Computed values

r2SCAN+rVV10 run on lone rhodium adatom on monolayer MoS₂ finished: nearest-neighbor S distance at the lowest-energy site = 2.24 Å, adsorption height at the most stable site, measured from the clean surface's topmost atom = 1.21 Å, q_Bader at the most stable adsorption site = 0.28 e, adatom local spin magnetic moment, magnitude, by Hirshfeld analysis at the energetically most favorable site = 0.68 Bohr magnetons